First-principles data

Ga2IrLi (space group Fm-3m)
functional: hybrid DFT (HSE06)
remark: doubtful: it includes the strain energy of another functional's geometry
E_f: -0.59 eV atom⁻¹

Al3As2B2P3 (space group R3m), biaxially strained by +0.75% in the (0001) plane
functional: DFT (PBEsol)
remark: without LO-TO splitting
ω_max(Γ): 734 cm-1

CuGaW4 (space group I422)
functional: MACE-MPA-0 (machine-learned potential)
bulk modulus K: 298 GPa

CdHgMgS3 (space group Imm2)
functional: DFT (PBEsol)
remark: doubtful
static relative permittivity: 11.4